Computed values

crystal  space group  case  theory  remark  result
Mg2PdZn  Cmcm  -  r²SCAN  metallic, and in good metals electrons carry most of the heat  B/G 2.25; v<sub>l</sub> 4.75 km s⁻¹; shear-wave speed c<sub>s</sub> 2.51 km s⁻¹; average sound velocity 2.80 km s⁻¹; Debye temperature (Θ<sub>D</sub>) 324 K; amorphous limit of the lattice thermal conductivity 0.82 W/(m·K)
tetragonal Sc<sub>3</sub>Ag<sub>2</sub>Zn  P4/mmm, tetragonal  -  r²SCAN  -  heat of formation -0.3 eV/atom
monoclinic K<sub>2</sub>PuSbTe<sub>4</sub>  P2/m, monoclinic  -  HSE  -  theoretical energy band gap 1.6 eV
tetragonal TiNb<sub>2</sub>Ga<sub>2</sub>  P4/mbm, tetragonal  -  r²SCAN  -  heat of formation -0.4 eV/atom
NaIrF5  C2/c  -  r²SCAN  -  hole eff. mass (c direction) 1.9 m_e
rhombohedral MgPd<sub>2</sub>In<sub>4</sub>  R-3m, rhombohedral  -  r²SCAN  -  width of the energy range where the principal components of Re ε differ in sign 0.00 eV; absorptive part ε<sub>2</sub> of the interband dielectric function averaged from 800 to 2500 nm 42
monoclinic ordered AgGaSe<sub>0.5</sub>S<sub>1.5</sub>  C2, monoclinic  -  r²SCAN  -  average Bader charge of Ag 0.42 e; average Bader charge of Ga 1.27 e; average Bader charge of Se -0.73 e; average Bader charge of S -0.88 e
tetragonal TiNbAu<sub>4</sub>  P4/mmm, tetragonal  -  r²SCAN  -  V<sub>zz</sub>(Ti) 2.16 ×10²¹ V/m²; asymmetry parameter of the electric field gradient at Ti 0.00; absolute value of eQV_zz/h at the titanium nucleus 12.9 MHz; highest NQR transition frequency for Ti 2.77 MHz; V<sub>zz</sub>(Nb) 4.41 ×10²¹ V/m²; asymmetry parameter of the electric field gradient at Nb 0.00
tetragonal Ba<sub>2</sub>Au<sub>3</sub>Zn<sub>4</sub>In  P-4m2, tetragonal  -  r²SCAN  -  bulk modulus 60 GPa
monoclinic KCrGeSe<sub>3</sub>  P2<sub>1</sub>/m, monoclinic  -  r2SCAN+rVV10  -  electron effective mass m* 0.79 m_e
MnIr5  Amm2  -  r²SCAN  -  log-log slope of magnetic moment versus volume 1.25; bulk modulus 313 GPa
tetragonal Zr<sub>2</sub>Rh<sub>2</sub>Sn  P4/mbm, tetragonal  119Sn Mössbauer parameters  r²SCAN  -  isomeric shift of Sn referred to CaSnO<sub>3</sub> or SnO<sub>2</sub> 1.66 mm/s; Mössbauer quadrupole splitting of tin -0.90 mm/s; V<sub>zz</sub>(Sn) 10.8 ×10²¹ V/m²; asymmetry parameter of the electric field gradient at Sn 0.00
monoclinic V<sub>3</sub>GaAl  C2/m, monoclinic  -  r²SCAN  -  average Bader volume per V atom 13.3 Å3; average Bader volume per Ga atom 17.5 Å3; average Bader volume per Al atom 14.5 Å3
cubic Ti<sub>6</sub>IrGa  Pm-3, cubic  -  r²SCAN  -  interband ε<sub>2</sub> at 0.5 eV 75; interband ε<sub>2</sub> at 0.75 eV 56; interband ε<sub>2</sub> at 1 eV 50; interband ε<sub>2</sub> at 1.25 eV 46; interband ε<sub>2</sub> at 1.5 eV 36; interband ε<sub>2</sub> at 2 eV 24
orthorhombic La<sub>3</sub>Pt<sub>4</sub>Sn<sub>4</sub>  Immm, orthorhombic  -  r²SCAN  -  optical absorption per unit volume of a small spherical particle in water between 400 and 700 nm 15 μm²/μm³; optical absorption per unit volume of a small spherical particle in water between 700 and 1350 nm 5.5 μm²/μm³
orthorhombic KNiScF<sub>6</sub>  Imma, orthorhombic  -  r2SCAN+U shifted to the HSE06 gap  -  optical absorption edge at 1 μm⁻¹ (direct transitions only) 6.52 eV; theoretical excess of the optical onset over the energy gap 0.48 eV; optical absorption edge at 10 μm⁻¹ (direct transitions only) 8.57 eV; linear absorption coefficient (direct transitions, 589 nm) 0.00 per μm; ideal PCE at 0.5 μm absorber thickness (direct transitions only) 0.0 %
orthorhombic ZrCo<sub>5</sub>P<sub>2</sub>  Immm, orthorhombic  -  r²SCAN  -  largest sphere-integrated spin magnetisation 0.70 μ_B
monoclinic PbTcCl<sub>6</sub>  C2/m, monoclinic  -  r2SCAN+rVV10  -  electron effective mass m* 6.20 m_e
triclinic C<sub>4</sub>H<sub>12</sub>F<sub>3</sub>FeN<sub>2</sub>O<sub>4</sub>S  P-1, triclinic  -  r2SCAN+rVV10  -  C<sub>45</sub> -0.1 GPa; C<sub>46</sub> 0.9 GPa; C<sub>56</sub> 0.3 GPa
monoclinic Mg<sub>2</sub>Mn<sub>3</sub>O<sub>8</sub>  C2/m, monoclinic  -  r2SCAN+U  -  C<sub>46</sub> -11.5 GPa
orthorhombic K<sub>5</sub>NbO<sub>4</sub>Cl<sub>2</sub>  Amm2, orthorhombic  -  r²SCAN  -  absolute value of eQV_zz/h at the chlorine nucleus 6.14 MHz; highest NQR transition frequency for Cl 3.17 MHz
cubic Rb<sub>2</sub>KLuCl<sub>6</sub>  Fm-3m, cubic  -  HSE  -  theoretical direct band gap 6.23 eV; theoretical band gap with SOC 6.21 eV
orthorhombic BaSrOSe  Pca2<sub>1</sub>, orthorhombic  -  r2SCAN+rVV10  -  density-of-states mass of conduction electrons 0.39 m_e; effective density of states in the conduction band at room temperature 6.1e+18 cm⁻³; energy separation to the next conduction band 0.12 eV; m<sub>h</sub>* 0.83 m_e; hole DOS effective mass 2.1 m_e; hole effective density of states (Nv) at room temperature 7.9e+19 cm⁻³
Ca3Ag2Sn3  Cmcm  -  r²SCAN  -  C<sub>44</sub> 32.4 GPa; C<sub>55</sub> 31.5 GPa; C<sub>66</sub> 28.6 GPa